DFT results

With DFT-HSE06, we obtain for a Si vacancy with added 2 H near the interface of HfO2/SiO2 on Si(001) (3.0 Å into the Si from interface 1, the upper (001) face of Si against SiO2) (remark: one site in one model) a total spin moment in charge state +2 of 0.00 Bohr magnetons.
Calculations on an ordered monolayer of the phosphonic acid C6H7O3P (R-PO(OH)2 → RPO3H* + ½ H2, R = phenyl) on bare W(110) surface (2-molecule cell, 4.04 molecules/nm²) with optB88-vdW on rev-vdW-DF2 geometries (remark: this kind of calculation missed its lab check; such changes were mostly too negative; noisy by about 0.05 eV; a ring has leant over, and binds through its carbons; a proton has passed between the heads, so the equation gives their average form) yield a Φ$_{coated}$ − Φ$_{uncoated}$ of -0.48 eV.
Calculations on an osmium substitutional on gallium in GaAs (total magnetization (μB): 1 for q = 0, 2 for q = -1) with DFT-r2SCAN (remark: the spin is unsure; one charge would lose its carrier to a band; such energies were too low in their lab check) yield a vertical emission energy for radiative hole capture at charge state -1 of 0.93 eV.
With HSE06 ΔSCF on r2SCAN geometries, we obtain for an aluminum substitutional on zirconium paired with a chlorine substitutional on oxygen in monoclinic ZrO$_2$ (charge 0, on the O site with 3 Zr at 2.05 to 2.16 Å, atom: Cl with 1 Al at 2.30 Å, 2 Zr at 2.50 to 2.53 Å and 7 O at 2.71 to 2.96 Å, part of the defect) (remark: such values missed their lab check, which had only other elements) a Cl 2p core-level binding energy shift relative to substitutional Cl on the O site in charge state +1 of -0.44 eV.
Calculations on an indium substitutional on gallium paired with a gallium-site vacancy in GaN (charge -2, spin 1/2, about Cs symmetry, nucleus: Ga with 4 N at 1.94 to 1.95 Å, 4.4 Å from the atom with the most spin, mean of 2 alike) with DD-PBE0 on HSE06 geometries (remark: rough, as it's sensitive to the k-mesh; the isotropic part lacks core polarization) yield an A$_{iso}$(⁶⁹Ga) of -6.04 MHz and a ⁶⁹Ga anisotropic hyperfine parameter b (A∥ = a + 2b) of 0.91 MHz.
Calculations on interstitial O in amorphous In-Zn oxide (In:Zn = 1:3) (at a site where it rests at charge 0 as a peroxide ion, with O bonded to Zn at 2.01 Å, Zn at 2.09 Å, In at 2.21 Å, and O bonded to Zn at 1.97 Å, In at 2.15 Å, Fermi level at the conduction band minimum, against ½O2) with DD-PBE0 (remark: a learned potential made the glass; not checked against measurements, and a related check on crystals missed; a single hole may be bound too weakly; one site in one model) yield a formation energy in charge state -1 of 0.48 eV.
With r2SCAN+rVV10, we obtain for aluminum substituted on the hafnium site at the 180° domain wall on (010) in ferroelectric Pca2_1 HfO$_2$ (tetragonal pattern preserved, polar layers aligned, ε = -1% biaxial ⊥ polar axis, q = -1, site (0, 0, 0) in the non-polar parent cell, 53 Å² of wall per defect) (remark: not checked against measurements; uncorrected for its images' field, which can attract the wall) an abs(ΔE) between the two domains of 0.000 eV.
With r2SCAN+rVV10, we obtain for an unsupported 6-cation-layer ZrO$_2$ (001) slab cleaved from the antipolar Pbca phase (clean film indexed on a 10.1 × 5.3 × 5.1 Å cell, 1 Si_Zr per 53 Å² surface supercell, dopants just beneath the outermost cation layer) (remark: not checked against measurements; the k-mesh can miss a band edge) a dopant-side surface ionization potential of 7.72 eV, an ionization potential on the side away from the dopants of 6.74 eV, an electron affinity χ on the dopant side of 4.08 eV, an electron affinity χ on the far side of the film of 3.10 eV and a calculated band-gap energy (counting any surface states) of 3.64 eV.
Calculations on Co on Sn's site in rutile SnO2 (P42/mnm) (charge +1, spin 1, about C2v symmetry, nucleus: Sn with 6 O at 2.03 to 2.28 Å, 3.92 Å from the atom with the most spin, mean of 2 alike) with DD-PBE0 on HSE06 geometries (remark: the ground state is unsure; the isotropic part lacks core polarization) yield an isotropic component of the tin-119 hyperfine tensor of 36.5 MHz and a ¹¹⁹Sn dipolar hyperfine coupling T (A∥ = a$_{iso}$ + 2T) of 2.38 MHz.
Calculations on vacancy-assisted gallium migration in NiSi$_2$ (Fm$\bar{3}$m, No. 225) (Si-site substitutional–vacancy pair, vacancy also on the Si site) with PBEsol on r2SCAN geometries (remark: the same calculation in r2SCAN missed its lab check; an upper bound) yield an activation energy of diffusion at a fixed vacancy concentration of 1.32 eV.
With r2SCAN ΔSCF on r2SCAN+rVV10 geometries, we obtain for an N atom (bonded to 2 C and Hf, and to Si of the surface) of intact adsorbed Hf(NEtMe)4 on α-cristobalite SiO2(101) with 4.9 F per nm² (coverage 0.61 per nm²) (remark: not checked against measurements) a XPS chemical shift of N 1s referenced to N bonded to 2 C and one Hf in TEMAHf vapor of 2.22 eV, an initial-state N 1s binding energy shift with respect to N bound to 2 C and Hf in gaseous TEMAH of 2.66 eV and a N 1s BE shift due to core-hole screening, relative to N coordinated by 2 C and Hf in gas-phase TEMAH of -0.44 eV.
With DFT-r2SCAN, we obtain for TiAl (P4/mmm, No. 123) (L1₀, compressive loading along [001], remaining stress components relaxed to zero) (remark: not checked against measurements; in r2SCAN an instability sets in before the peak) a theoretical compressive strength at the first true-stress peak of 9.73 GPa, a compressive engineering strain at peak stress of 12 % and a theoretical strength as a fraction of the modulus of elasticity E of 0.075.
With LAK on r2SCAN geometries, we obtain for an O atom (bonded to 4 In; 3.08 Å from the defect) at interstitial H (charge -1; as a hydroxyl; nearest metals Ga at 2.3 Å, Ga at 2.5 Å, In at 2.5 Å, In at 3.2 Å and In at 3.2 Å) in amorphous ternary oxide containing indium and gallium in a mole ratio of 1 to 1 (remark: such values missed their lab check; a learned potential made the glass; metals trap two of the electrons, and in HSE06 such forms are almost never as stable as charge +1; includes a lasting rearrangement of the glass; the sign means little, as η is near 1) a ¹⁷O quadrupole coupling C_Q (eQV_zz/h) of -2.79 MHz.
With PBEsol on r2SCAN geometries, we obtain for Y migration by the vacancy mechanism in TaC (Fm-3m) (on Ta's site, paired with a vacancy of Ta) (remark: not checked against measurements) an E$_b$(solute–vacancy), with E$_b$ > 0 for attraction of -0.06 eV.
With rev-vdW-DF2, we obtain for O$_3$* dissociation to O$_2$* and O* on the Ir(111) surface with 1.2 preadsorbed EtCp ligands per nm² (lateral cell area: 1.61 nm²) (remark: this method missed its lab check on clean surfaces' barriers; an adsorbed state may be short-lived; it may split as it lands; no saddle, as the path falls straight to the products) an energy of the highest point on the proposed path relative to the adsorbed reactant of 0.05 eV.
Calculations on the reaction Zr(CH3COO)2* + 2 F* → Zr vacancy + ZrF2(CH3COO)2(g) at a top Zr atom (originally bonded to 6 F) on β-ZrF$_4$ (100) surface (A = 1.54 nm² per surface cell) with ωB97M-V//r2SCAN+rVV10 (remark: not checked against measurements) yield an E$_{des}$ of the etch product of 4.84 eV.
With ωB97M-V/SMD//B3LYP-D4, we obtain for the first transition state in the aqueous cleavage of the Si-O bond of Si(OH)3-OH by water (no further explicit waters, etchant at 1 mol/L, associative path; at this point: Si-O forms) a Si(central)–O(leaving) Wiberg index of 0.64, a partial charge on the central Si from IAO population analysis of 1.90 e, an IAO atomic charge on the departing O atom of -0.95 e and a Si-O WBO (bond being formed) of 0.36.
With PBEsol on r2SCAN+rVV10 geometries, we obtain for a tetragonal PbTiO$_3$(001) film (space group P4mm) between two short-circuited RuO$_2$-terminated SrRuO$_3$(001) electrodes (17 cation layers, PbO-terminated, cubic perovskite SrRuO$_3$ electrodes clamped to the film's in-plane lattice, abrupt interfaces, single-domain state, Ca-terminated top interface (all outermost film cations replaced), downward polarization away from the top interface) (remark: not checked against measurements; sensitive to spin; a band edge is near the Fermi level in r2SCAN+rVV10, so carriers may spill into the film) an E$_⊥$ in the film (normal to the film plane, negative if opposing P) of -3.9 MV/cm.
Calculations on atomic N adsorbed on Ru(0001) precovered with 1.9 (MeCp) per nm² (lateral cell area: 1.59 nm²) with rev-vdW-DF2 (remark: this method missed its lab check on clean surfaces; the clean surface's cell may differ in width) yield a coverage-induced change in adsorption energy from the clean surface (positive if weaker) of -0.01 eV.
Calculations on the reaction Hf(HN(CH3)2)CpN* → HfCpN* + HN(CH3)2* on Hf/N-terminated HfN(100) with harmonic transition-state theory on r2SCAN+rVV10//rev-vdW-DF2 (remark: the same calculation in rev-vdW-DF2 missed its lab check on barriers) yield a log₁₀ of the forward rate constant k$_f$ (s⁻¹) at 200 °C of 8.9, a log₁₀ of the forward rate constant k$_f$ (s⁻¹) at 300 °C of 9.6, a log₁₀ of the forward rate constant k$_f$ (s⁻¹) at 400 °C of 10.0 and a log10 of the reverse rate constant in s⁻¹ at 300 °C, per site at unit coverages of 5.3.
With RPBE//r2SCAN+rVV10, we obtain for the ligand transfer F* + GaCl3 → Cl* + GaFCl2, which hands Cl to a top In atom (originally bonded to 6 F) on InF$_3$(01$\bar{1}$2) (A = 1.17 nm² per surface cell) (remark: not checked against measurements) an energy of the most stable bound state found, relative to the separated reactants of -1.10 eV and an energy of the separated products relative to the most strongly bound state found of 1.22 eV.
Calculations on a neutral Te atom on As's site in unpassivated clean InAs(110) surface (lateral cell area of 1.57 nm²) with rev-vdW-DF2//r2SCAN+rVV10 (remark: r2SCAN+rVV10 missed its lab check; may include the trapping of the dopant's carrier) yield an E$_{seg}$ (layer 6 → top layer), negative if favorable of -0.54 eV, a segregation energy from the 6th to the 2nd atomic layer, negative if favorable of -0.05 eV, an E(layer 3) − E(layer 6) of -0.01 eV and an E$_{seg}$, 6th → 4th layer (negative if favorable) of 0.13 eV.
With HSE06 ΔSCF on r2SCAN geometries, we obtain for an In atom (with a share of the trapped electrons; neighbours O at 2.08, 2.14 and 2.24 Å; nearest metal Zn at 2.46 Å; 3.08 Å from the defect) at an O vacancy holding one H (charge -1; as H on metal; the missing O was bonded to 3 Zn; nearest metals Zn at 1.7 Å, Zn at 1.7 Å, Zn at 2.8 Å, Zn at 3.1 Å and In at 3.1 Å) in amorphous ternary oxide containing indium and zinc in a mole ratio of 1 to 2 (remark: not checked against measurements; a learned potential made the glass; it may ionize in a larger cell; metals trap two of the electrons, and in HSE06 such forms are almost never as stable as charge +1; includes a lasting rearrangement of the glass; without the cell's charged background, about 0.2 eV higher per unit of positive charge) an In 3d XPS binding energy shift vs. the mean over In atoms in the defect-free film of -0.72 eV.
With rev-vdW-DF2, we obtain for MoO$_3$* on Mo(321) (lateral cell area: 1.11 nm²) (remark: at best metastable in rev-vdW-DF2) a Φ(θ = 5.4 nm⁻²) of 6.03 eV and a mean atoms-in-molecules (Bader) net charge per adsorbate at 5.4 per square nanometre of -1.24 e.